Computed values

indium gallium oxide (amorphous, 1 In per 1 Ga), O atom (bonded to 3 In and 1 Ga at 1.90 to 2.29 Å), quenched structure 1, no defects | r2SCAN meta-GGA (remark: such values missed their lab check; a learned potential made the glass; the sign means little, as η is near 1) | oxygen-17 quadrupolar coupling C_Q: 0.47 MHz | EFG tensor asymmetry: 0.99
Si(100)-(2×1) with the dangling bond of each dimer atom saturated by H, cell's unreacted Si-H bonds (4, held in place) around the step Si-H* + RuCp2 → Si-Ru(C5H5)* + CpH, A_cell = 1.2 nm² | PBEsol Born charges (remark: not checked against measurements; rough, from few k-points) | summed IR stretch intensity (before the step, E ⊥ surface): 54 km/mol
a 5-layer stack of BN in Ab Bc Ab Ca Ab stacking, sites lettered from the bottom, anions in capitals | rev-vdW-DF2 (remark: not checked against measurements) | calculated Eg: 4.18 eV
hcp-Ru STGB (10-11)[1-210] with Ti solute, Γ = 1/0.66 atoms/nm² | DFT (PBEsol) (remark: only its sign in r2SCAN was checked against measurements) | effect of solute on work of separation, per solute atom, Rice-Wang (positive = cohesion-enhancing, negative = embrittling), without solute rearrangement to other surface sites: -0.02 eV
ZrO2 in the polar orthorhombic Pca2_1 structure with Al replacing 6.25% of the cations and O vacancies on 1.56% (compensating) and 3.12% (uncompensated) of the O sites, zero stress, single Zr30Al2O61 SQS, homogeneous polarization switching via Pbcm, O ions crossing the cation planes | r²SCAN+rVV10 (remark: this method missed its lab check; real films switch at far lower fields) | theoretical intrinsic coercivity from the steepest slope of the polarization-reversal path, forward: 16.5 MV/cm | intrinsic Ec from the steepest slope of the path (backward): 12.3 MV/cm
adsorbate-free anatase TiO2(101), ordered monolayer of the carboxylic acid C11H5F17O2 (R-COOH → RCOO* + H*, R = 1H,1H,2H,2H-perfluorodecyl, H* on a surface anion), grafting density 2.07 molecules/nm², 2 per simulation cell | BEEF-vdW on rev-vdW-DF2 geometries (remark: this kind of calculation missed its lab check; such changes were mostly too negative) | work function shift relative to the uncoated surface, from the vacuum potential step in the absence of band bending: -0.41 eV
the gas-phase reaction TaCl(OiPr)4 → Ta(OiPr)4 + Cl | a collision-limit estimate on r²SCAN-D4//PBE0-D3(BJ) (remark: not checked against measurements) | common logarithm of an upper bound on the high-pressure-limit rate constant in s⁻¹ at 200 °C: -33.9 | common logarithm of an upper bound on the high-pressure-limit rate constant in s⁻¹ at 300 °C: -25.0 | common logarithm of an upper bound on the high-pressure-limit rate constant in s⁻¹ at 400 °C: -18.8
gaseous VCl3I, name: trichloroiodovanadium | ωB97M-V//ωB97X-D3(BJ) (remark: not checked against measurements; unsure, as CCSD(T) disagrees) | adiabatic ionization energy (AIE): 9.24 eV | EA_ad: 4.33 eV
unsupported 6-cation-layer ZrO2 (010) slab cleaved from the antipolar Pbca phase, indexed with a = 10.1 Å, b = 5.3 Å, c = 5.1 Å, coverage of 2 H2O per 51 Å² on each surface | LDA on r²SCAN+rVV10 geometries (remark: the same calculation in r2SCAN+rVV10 missed its lab check) | surface energy (mean of both faces, relative to the crystal and free H2O at 0 K): 0.31 J/m^2 | integral adsorption energy per H2O, starting from the uncovered film (negative for exothermic uptake): -2.375 eV
MoP [P-6m2], free-standing 1.11 nm thick (0001) film, 7 atomic layers, both faces Mo-terminated, with 5.5 N atoms/nm² adsorbed in an ordered layer on the top face, 300 K, current along [11-20] | RPBE on rescaled r²SCAN geometries (remark: not checked against measurements) | width-normalised ballistic conductance for a chemical potential shift of -0.2 eV: 7.16 G₀/nm | width-normalised ballistic conductance for a chemical potential shift of -0.1 eV: 6.96 G₀/nm | width-normalised ballistic conductance for a chemical potential shift of +0.1 eV: 6.03 G₀/nm | width-normalised ballistic conductance for a chemical potential shift of +0.2 eV: 4.96 G₀/nm
HF2⁻-induced Si–Si cleavage of SiH2(OH)-SiF3 in water (cluster model for Si), associative pathway, 3 additional explicit waters, etchant concentration 1 mol/L | PBE0-D3(BJ)/SMD//B3LYP-D4 (remark: this method missed its lab check) | G(reactant complex) − G(separated reactants) at 25 °C: 13.6 kJ/mol | Gibbs free energy change at 25 °C from the separated reactants to transition state 1 (Si-F bond-forming step): 25.9 kJ/mol | G_rel of the 1st intermediate (adduct, T = 25 °C, referenced to separated reactants): 6.2 kJ/mol | relative Gibbs energy of TS2 (Si-Si cleavage, 25 °C, separated reactants = 0): 18.2 kJ/mol | Gibbs free energy of the second intermediate (bond cleaved, new group on the central atom) relative to the separated reactants at 25 °C: 14.6 kJ/mol | ΔG‡ of TS3 for Si–F formation with H transfer at 25 °C, measured from the separated reactants: 33.5 kJ/mol
monoclinic HfO2, Ca substituting for Hf, charge -2, atom: O with 2 Hf at 1.96 to 2.04 Å and 1 Ca at 2.21 Å, 2.2 Å from the defect | HSE06 ΔSCF on r²SCAN geometries (remark: such values missed their lab check) | O 1s BE shift referenced to the same crystallographic site in the pristine host: -1.08 eV | O 1s XPS chemical shift vs. the mean of all oxygen sites in the defect-free crystal: -1.34 eV
zinc blende SiGe, O at an interstitial site complexed with F at an interstitial site, an ordered alloy, charge -1, atom: O with 1 Si at 1.63 Å and 1 Ge at 1.82 Å, part of the defect | PBEsol ΔSCF on r²SCAN geometries (remark: such values missed their lab check; one k-point can split like atoms by about 0.3 eV) | ΔEB(O 1s) relative to O_i (q = 0): -0.39 eV
rutile SnO2 [P42/mnm], In on Sn's site next to interstitial H, charge 0, C1 symmetry, local vibrational mode: the highest of 3, mainly a stretch of O-H | r2SCAN meta-GGA (remark: the neighbours' giving way would lower it by roughly 2%) | 1D anharmonic fundamental frequency along this mode: 3202 cm⁻¹ | anharmonic wavenumber of the first overtone: 6158 cm⁻¹ | ν_anh(0→1) with D replacing H: 2377 cm⁻¹ | anharmonicity-corrected H/D isotopic wavenumber ratio: 1.347 | relative anharmonic shift from the harmonic wavenumber: -6.5 %
IrF adsorbed on Ir(111) | optB88-vdW//rev-vdW-DF2 (remark: the same calculation in rev-vdW-DF2 missed its lab check) | ΔEf (vs. Ir(s), HF(g), H2(g)): 0.57 eV
Ga vacancy with added H near the interface of amorphous Al2O3 on amorphous InGaZnO4, d_int = 2.2 Å (in a-InGaZnO4, from interface #1) | HISS (remark: one site in one model; includes a wider rearrangement of the stack; the passivant doesn't stay bonded at the defect; not checked against measurements) | Eb(H) at constant q = 0 (vs. free H atom, Eb > 0 means bound): 4.34 eV